PBE0 run on Ca3Al8RhO16 (No. 8) (remark: the magnetic order is undecided) finished: total magnetic moment per atom = 0.11 μB/atom
r²SCAN run on CoAl2 (Fd-3m), (110) surface, no spin finished: γ_surf = 1.99 J m⁻²
r²SCAN run on Ba2Ge (No. 62) finished: ρ = 4.92 g/cm3, signed distance to the hull of all other phases (positive above) = -66 meV/atom, cohesion energy = 3.29 eV/atom
r²SCAN run on Sc3VO6 (R-3) finished: E_form = -3.56 eV/atom
r²SCAN+rVV10 run on La5IrAu2 (No. 55), (100) slab finished: work function Φ = 2.73 eV
HSE06+D3 run on WTe7S16 (No. 166) finished: ρ = 4.80 g/cm3, signed distance to the hull of all other phases (positive above) = 193 meV/atom
r²SCAN run on Na3Sc2Pb3 (No. 193) finished: volume per atom = 27.5 Å³ per atom
r²SCAN run on Ni3IrSi8 (Pm-3m) finished: total magnetic moment per atom = 0.00 μB/atom
r²SCAN+D4 run on alpha-Bi2Se3 finished: shear modulus G = 19 GPa, Young modulus = 47 GPa; vs observed: Bi2Se3 (R-3m): Young's modulus = 70 GPa (360 nm film on c-plane sapphire, nanoindentation)
r²SCAN run on Ag3Hg2In3Te8 (No. 81) finished: E_form = -0.33 eV/atom
r²SCAN+D4 run on HfS3 (No. 11) finished: total magnetic moment per atom = 0.00 μB/atom
the study of a defect (r²SCAN, against HSE06's band edges) run on Ag2HgSiTe4 (No. 121), Zn at an interstitial site finished: energy of formation of the defect with the Fermi energy at the gap centre, in the growth limit that favours it = 1.42 eV, interstitial formation energy at mid-gap (elemental reference) = 0.29 eV